Computed values

r2SCAN-D4//ωB97X-D3(BJ) run on gas-phase reaction Ru(tmm)(CO)2 + Si(NH2)(OSiH3)3 → RuH(NHSi(OSiH3)3)(tmm)(CO)2, second reactant: a molecular model of an amino group on oxide; surface modeled: silicon oxynitride; tmm: trimethylenemethane (remark: not checked against measurements; the saddle lies below the product) finished: activation enthalpy ΔH‡ at 298 K for the singlet pathway from isolated reactants = 55.4 kJ/mol
PW6B95-D3(BJ)//ωB97X-D3(BJ) run on gas-phase reaction C6H5NH2 + Si(OCH3)(OSiH3)3 → Si(OH)(OSiH3)3 + C6H5NHCH3, second reactant: a molecular model of a methoxy group; surface modeled: silica (remark: not checked against measurements) finished: activation enthalpy ΔH‡ at 298 K for the singlet pathway from isolated reactants = 263.1 kJ/mol
PBE0-D3(BJ) run on gas-phase reaction Si2H6 → SiH(SiH3) + H2 (remark: the same calculation in ωB97M-V missed its lab check; the saddle lies below the separated products) finished: ΔH^‡(298 K), single step = 201.0 kJ/mol, S_TS − S_reactants at 298 K and 1 bar, single step = 21 J/(mol K)
PW6B95-D3(BJ)//ωB97X-D3(BJ) run on the gas-phase addition WO2Cl2 + SiH4 → W(SiH3O)(OH)Cl2 (remark: not checked against measurements; strong spin-orbit coupling is left out) finished: activation enthalpy ΔH‡ at 298 K for the singlet pathway from isolated reactants = 196.3 kJ/mol
ωB97M-V run on gas-phase reaction Zr(iPr)4 → ZrH(iPr)3 + propene (remark: not checked against measurements; the saddle lies below the separated products) finished: ΔH^‡(298 K), single step = 97.2 kJ/mol, ΔG‡ (298 K, 1 bar), one step = 110 kJ/mol, ΔG‡ (500 K, 1 bar), one step = 115 kJ/mol, ΔG‡ (700 K, 1 bar), one step = 119 kJ/mol, S_TS − S_reactants at 298 K and 1 bar, single step = -42 J/(mol K)
PBE0-D3(BJ) run on the gas-phase reaction Sn(NEt2)2 → SnH(NEt2) + EtN=CHMe (remark: not checked against measurements) finished: ΔH^‡(298 K), single step = 115.2 kJ/mol, S_TS − S_reactants at 298 K and 1 bar, single step = -7 J/(mol K)
ωB97M-V//PBE0-D3(BJ) run on gas-phase reaction Li(dmap) + H2O → Li(OH) + Hdmap, dmap: 1-dimethylamino-2-propoxo (remark: not checked against measurements; the saddle lies below the separated products; the reactants first form a complex; the barrier from the reactants' complex may be much higher) finished: apparent enthalpy barrier of the single step at 298 K, relative to infinitely separated reactants = -85.2 kJ/mol, G_TS − ΣG(separated reactants) at 298 K and 1 bar, one step = -40 kJ/mol, G_TS − ΣG(separated reactants) at 500 K and 1 bar, one step = -8 kJ/mol, G_TS − ΣG(separated reactants) at 700 K and 1 bar, one step = 23 kJ/mol
ωB97M-V//PBE0-D3(BJ) in PySCF run on gas-phase reaction Al(EtCp)(CH3)2 → Al(cyclo[C(CH2CH2)CHCHCHCH])(CH3) + CH4 (remark: this method missed its lab check on main-group barriers) finished: ΔH‡_298 (single step) = 212.4 kJ/mol
r2SCAN-D4//ωB97X-D3(BJ) (ωB97X-V for some structures) run on homogeneous gas reaction in which Mo(CO)5 oxidatively adds SiH2Cl2 to afford MoH(SiHCl2)(CO)5 (remark: the same calculation in ωB97M-V missed its lab check on activation energies) finished: activation enthalpy ΔH‡ at 298 K for the singlet pathway from isolated reactants = -65.7 kJ/mol
ωB97M-V//PBE0-D3(BJ) run on gas-phase reaction SeF2 + H2O → SeF(OH) + HF (remark: not checked against measurements; the barrier from the reactants' complex may be much higher) finished: apparent enthalpy barrier of the single step at 298 K, relative to infinitely separated reactants = 106.4 kJ/mol, G_TS − ΣG(separated reactants) at 298 K and 1 bar, one step = 150 kJ/mol, G_TS − ΣG(separated reactants) at 500 K and 1 bar, one step = 180 kJ/mol, G_TS − ΣG(separated reactants) at 700 K and 1 bar, one step = 210 kJ/mol
PBE0-D3(BJ)//ωB97X-D3(BJ) run on gas-phase ligand exchange Si(CH3)3(N(CH3)2) + Zn(C2H5)2 → Si(CH2CH3)(CH3)3 + Zn(N(CH3)2)(C2H5) (remark: not checked against measurements) finished: activation enthalpy ΔH‡ at 298 K for the singlet pathway from isolated reactants = 121.0 kJ/mol
r2SCAN-D4//ωB97X-D3(BJ) run on gas-phase ligand-exchange reaction Ir(CH2CHCH2)(CO)3 + Al(CH3)3 → Ir(CH3)(CO)3 + Al(CH2CHCH2)(CH3)2 (remark: not checked against measurements; the saddle lies below the separated products; part of the path wasn't followed, so the barrier may be higher; a lower saddle may exist) finished: activation enthalpy ΔH‡ at 298 K for the singlet pathway from isolated reactants = 42.7 kJ/mol